Simulation summary

Calculations on the band of the O-H stretch of hydrogen-bonded OH bonded to Si (2 modes per cell) at the reacting site after the step Hf-O-H* + SiH(NMe2)3 → Hf-O-SiH(NMe2)2* + HNMe2 (earlier: HfCl4 binds at O-H and loses Cl as HCl, then H2O replaces the grafted group's Cl with OH, releasing HCl (three times)) on low-cristobalite SiO2(101) (single-silanol coverage: 4.9 nm⁻²) (1.6 nm² surface cell) with rev-vdW-DF2 (remark: not checked against measurements; the product may have lower forms) yield an infrared intensity (per cell, field normal to the surface) of 720 km/mol.